Computed values

We ran rev-vdW-DF2//r2SCAN+rVV10 on the reaction [C2H3O2]* + MoOF4 → F* + [C2H3O2]MoOF3 at a full inhibitor layer of acetic acid (bound by AcOH + NH2* → C2H3O2* + NH3; 4.3 per nm²), less one molecule per cell, on amorphous Si3N4 film surface with NH2 and NH site densities of 4.3 and 4.3 nm⁻², respectively (1.16 nm² supercell) (remark: not checked against measurements; its edge-sharing tetrahedra may be unusually reactive; one patch of a glass that a learned potential made; the slab has a lower form) and found that its reaction energy (from the separated reactants to the adsorbed products) is -0.98 eV and its reaction energy (from the separated reactants to the separated products) is -0.32 eV.

When an isolated pair of neutral Si and Ti atoms (lowest electronic state found, head-on collision, by centre-of-mass energy) is calculated with scalar-relativistic MP2 (remark: not checked against measurements), the distance of closest approach (at 1 eV) is 1.698 Å, the distance of closest approach (at 3 eV) is 1.603 Å, the distance of closest approach (at 10 eV) is 1.420 Å, the distance of closest approach (at 30 eV) is 1.179 Å, the distance of closest approach (at 300 eV) is 0.671 Å and the distance of closest approach (at 1000 eV) is 0.4371 Å.